Simulation summary

ScWN3 [P21/m]
functional: GW (G₀W₀@r2SCAN)
calculated band gap: 2.66 eV

Ni3PtO6 [R3, No. 146]
functional: r2SCAN+U
calculated band gap: 0.00 eV

ThPa2O6 [P-3m1, No. 164]
functional: DFT-r2SCAN
calculated band gap: 0.00 eV

C14H14Cl2N4Pb [P2/c]
functional: DFT-HSE06
calculated band gap: 2.85 eV

YAu2Ga [R-3m, No. 166]
functional: DFT-r2SCAN
calculated band gap: 0.00 eV

K2TiF5 [Pnma, No. 62]
functional: DFT-HSE06
calculated band gap: 3.25 eV

Cu6ZnO8 [Fm-3m]
functional: DFT-HSE06
calculated band gap: 0.00 eV

CaLaO2(O2) [Cm]
functional: DFT-HSE06
calculated band gap: 1.68 eV

CsBa2Ta3O10 [P4/mmm, No. 123]
functional: DFT-HSE06
calculated band gap: 3.41 eV

K3SmTm2S6 [C2/m]
functional: DFT-HSE06
remark: 4f levels left out
calculated band gap: 3.22 eV

SrAgGaF6 [P-31c]
functional: DFT-HSE06
calculated band gap: 4.59 eV

RhSb2O6 [P42/mnm]
functional: DFT-HSE06
calculated band gap: 0.00 eV

Fe2B7 [Pbam]
functional: DFT-HSE06
calculated band gap: 0.00 eV

CeSn2I8 [C2/m, No. 12]
functional: r2SCAN+rVV10
calculated band gap: 0.64 eV

Sb3SeS3 [P-1, No. 2]
functional: DFT-HSE06
calculated band gap: 0.00 eV

Na2NpSnO6 [P2_1/c, No. 14]
functional: DFT-r2SCAN
calculated band gap: 1.98 eV